Computed values

Ti3Ir2NiGa2Al (Amm2) | r2SCAN | E_f -0.83 eV atom⁻¹
PdNi2ZnCd2 intermetallic (I4mm) | HSE06 | E_f -0.21 eV atom⁻¹
lead magnesium selenide (PbMg5Se6) (C2/m) | PBEsol | E_f -1.11 eV atom⁻¹
ordered InP0.5Sb0.5 (R3m) | LDA (remark: doubtful: it includes the strain energy of another functional's geometry) | E_f -0.09 eV atom⁻¹
Au2AgCoIn2 intermetallic (P-4m2) | PET-OMat-S (machine-learned potential) (remark: not the ground state) | E_f 0.11 eV atom⁻¹
ordered W0.5Mo1.5Nb (Amm2) | PET-MAD-S 1.6 (machine-learned potential) | E_f -0.05 eV atom⁻¹
V4Ni intermetallic (C2/m) | HSE06 | E_f -0.05 eV atom⁻¹
SrLaAgIn intermetallic (F-43m) | vdW-DF-cx | E_f -0.38 eV atom⁻¹
TiNb3Pd8 (Immm) | PBEsol | E_f -0.47 eV atom⁻¹
SrLaNaSSe2 (Cmcm) | vdW-DF-C09 (remark: doubtful: it includes the strain energy of another functional's geometry) | E_f -1.88 eV atom⁻¹
HfPtCuIn intermetallic (F-43m) | MS1 | E_f -0.63 eV atom⁻¹
trirutile zinc tantalate | PBEsol | E_f -2.58 eV atom⁻¹
Ga2Al2P3As (R3m) | PBEsol | E_f -0.45 eV atom⁻¹
SrK2SiS3Se (P1) | LDA (remark: doubtful: it includes the strain energy of another functional's geometry) | E_f -1.39 eV atom⁻¹
Na6OPo2 (P-3m1) | PBEsol | E_f -0.91 eV atom⁻¹
Sr4Ir4CdInSi2 (I4mm) | vdW-DF3-opt1 | E_f -0.51 eV atom⁻¹
InTi2Mo intermetallic (P4/mmm) | LDA | E_f -0.30 eV atom⁻¹
MnFe2Pt3 (P4/mmm) | PET-OMat-S (machine-learned potential) (remark: not the ground state) | E_f -0.19 eV atom⁻¹
ScTi5 (P-62m) | HSE06 | E_f 0.03 eV atom⁻¹
MgNbNi2 intermetallic (P4/mmm) | r²SCAN-L | E_f -0.16 eV atom⁻¹
zirconium rhodium copper silicide (ZrRhCuSi2) (I-4m2) | revTPSS | E_f -0.82 eV atom⁻¹
ordered AlTlS0.5Se1.5 (P3m1) | PBEsol | E_f -0.71 eV atom⁻¹
Pb6STe5 (P-3m1) | r²SCAN+rVV10+SOC | E_f -0.43 eV atom⁻¹
Cu2CdSnSe2S2 (Fmm2) | r²SCAN+D3(BJ)+SOC | E_f -0.50 eV atom⁻¹
CdIn2SiAs2P2 (Fmm2) | optB88-vdW (remark: doubtful: it includes the strain energy of another functional's geometry) | E_f -0.17 eV atom⁻¹
lithium aluminum disulfide (P-3m1) | RPA@r²SCAN | E_f -1.57 eV atom⁻¹
Sn2Ge7Si3 (P3m1) | optB88-vdW | E_f 0.09 eV atom⁻¹
Sb3AsO4F4 (P1) | r²SCAN+D3(BJ)-ATM | E_f -1.85 eV atom⁻¹
rubidium lithium magnesium oxide (RbLiMgO2) (C2/m) | r2SCAN | E_f -2.10 eV atom⁻¹
MgHg4Se2Te3 (R3m) | LAK (remark: doubtful: it includes the strain energy of another functional's geometry) | E_f -0.20 eV atom⁻¹
Al2GaN2As (P3m1) | RPA@r²SCAN | E_f -0.71 eV atom⁻¹
Hg3Cd5S8 (R3m) | vdW-DF-cx | E_f -0.58 eV atom⁻¹